Simulation summary

Formula, Symmetry, Case, Functional, Remark, Highest-frequency Γ mode without LO–TO splitting [1/cm]
cobalt dichloride, -, "two-dimensional (2D) nanosheet, -1.5% uniaxial strain along the shortest lattice vector", PBEsol, without LO-TO splitting, 270
BaSrHf2O6, R3m, -, PBEsol, without LO-TO splitting, 846
ordered Ta0.75Nb0.25C, Pm-3m, +2.4% equibiaxial strain in (001), PBE, without LO-TO splitting, 629
ordered Rb0.5Li1.5O, P-3m1, -, PBE, without LO-TO splitting, 872
ordered Mg0.5Cd0.5S, P4/mmm, -, PET-MAD-S 1.6 (machine-learned potential), without LO-TO splitting, 283
IrO2, -, "sheet, +2% biaxial strain in its plane", r2SCAN, without LO-TO splitting, 535
AlB3N3P, Pmm2, -, PET-OMat-S+D3(BJ) (machine-learned potential), without LO-TO splitting, 1244
SnFCl, P4/nmm, in the unit cell of PbFCl, PBEsol, without LO-TO splitting, 273